With DFT-PBEsol, we obtain for Ca3SeTe2 (space group Immm, no. 71) a static ε_r of 13.0.
Calculations on RbHS (space group I4/m, no. 87) (using the CsHS cell parameters) with DFT-r2SCAN yield a static ε_r of 11.4.
With DFT-PBEsol, we obtain for BeCsBrCl2 (space group Cc, no. 9) (uniaxial strain ε = -1.2% along [100]) a static ε_r of 5.4.
With DFT-PBEsol, we obtain for TaScO4 (space group I-4m2, no. 119) a static ε_r of 33.1.
With DFT-PBEsol, we obtain for SnAu2S2Se (space group Cmc21, no. 36) a static ε_r of 10.2.
Calculations on CdBa2TeO6 (space group R-3, no. 148) with DFT-PBEsol yield a static ε_r of 18.6.
Calculations on AlGa2As3 (space group P31m, no. 157) with DFT-PBEsol (remark: doubtful) yield a static ε_r of 13.8.
With DFT-PBEsol, we obtain for ScSr2O3Cl (space group P4/nmm, no. 129) (uniaxial strain ε = -1.5% along [110]) a static ε_r of 29.9.
With DFT-r2SCAN, we obtain for Zn4CaSe4Te (space group Imm2, no. 44) a static ε_r of 9.6.
With DFT-r2SCAN, we obtain for YLuLi2Se4 (space group P2/m, no. 10) (using the Li2LaYSe4 cell parameters) a static ε_r of 36.7.
Calculations on Pt2Ti2GeSi (space group R3m, no. 160) (under biaxial strain of -3% in the (0001) plane) with DFT-r2SCAN yield a static ε_r of 21.5.
With DFT-PBEsol, we obtain for ordered Mg0.75Zn0.25Se (space group I-42m, no. 121) a static ε_r of 7.9.
Calculations on Mg3ZnTe4 (space group P-43m) (+1.5% biaxial strain in the (111) plane) with DFT-PBEsol yield a static ε_r of 9.0.
With DFT-PBEsol, we obtain for scheelite WCaO4 (under biaxial strain of -0.75% in the (001) plane) a static ε_r of 11.5. When unstrained WCaO4 (I41/a) is measured, the static permittivity is 10 (ceramic, microwave frequency).
With DFT-r2SCAN, we obtain for Na3HF2 (space group Immm, no. 71) (uniaxial strain ε = -0.8% along [001]) a static ε_r of 5.6.
Calculations on RbCsSe (space group P42/mmc, no. 131) with DFT-PBEsol yield a static ε_r of 6.7.
With DFT-r2SCAN, we obtain for KFrF2 (space group R-3m, no. 166) (under biaxial strain of -3.6% in the (0001) plane) a static ε_r of 7.3.
Calculations on PdF4 (space group Fdd2, no. 43) with DFT-PBEsol (remark: doubtful) yield a static ε_r of 5.7.
Calculations on GaInSTe (space group Pm, no. 6) with DFT-PBEsol (remark: doubtful) yield a static ε_r of 21.6.
Calculations on InLiMg2S4 (space group I-42m, no. 121) with DFT-PBEsol yield a static ε_r of 7.3.
Calculations on Ba2H3Br (space group P-3m1, no. 164) (+3% [11-20]/[1-100] shear strain) with DFT-r2SCAN yield a static ε_r of 10.6.
Calculations on Al4PAs3 (space group P-4m2) with DFT-PBEsol yield a static ε_r of 11.3.
With DFT-r2SCAN, we obtain for TaNaCs2Te3Se (space group Cm, no. 8) a static ε_r of 7.4.
Calculations on BiCaBaPO6 (space group R3, no. 146) with DFT-PBEsol yield a static ε_r of 40.0.